| formula | system | method | remark | energy released per atom when isolated adatoms aggregate into the cluster (positive if exothermic) [eV] | detachment energy of one atom to an isolated adatom [eV] | energy per atom above the bulk-metal reference [eV] | Eb = (E_slab + n E_atom − E_cluster/slab)/n [eV] | reaction energy for dissociation into adsorbed fragments of 3 and 2 atoms [eV] |
|---|---|---|---|---|---|---|---|---|
| 5-atom Mo cluster on TiN(111), with a full layer of O in the places of the next N, and H on one O in three | lowest form found, unreacted with the surface | DFT (PBEsol) | the same calculation in r2SCAN+rVV10 missed its lab check; rests on an intact structure that is metastable against reacting with the surface; an idealized termination | 1.69 | 3.14 | 2.86 | 4.26 | 4.07 |